## gaseous Y(NMe2)2(OH)⁺, doublet, cation of: bis(dimethylamido)(hydroxo)yttrium
ωB97X-D3(BJ) results
Hirshfeld charge on Y: 0.99 e
lowest Hirshfeld charge on a single dimethylamido ligand: -0.10 e
maximum Hirshfeld charge among the dimethylamido ligands: 0.36 e
net Hirshfeld charge of the hydroxide ligand: -0.26 e
Hirshfeld spin density on Y: 0.03
minimum Hirshfeld fragment spin population ρ_s among the NMe₂ ligands: 0.01

## gaseous YCp2H⁺, doublet, rearranged, cation of: bis(cyclopentadienyl)hydridoyttrium
ωB97X-D3(BJ) results
Hirshfeld charge on Y: 0.77 e
Hirshfeld spin density on Y: 0.29